Ca$_3$In$_2$Ge$_3$(114) slab (Pnma) by DFT-r2SCAN → work function 3.89 eV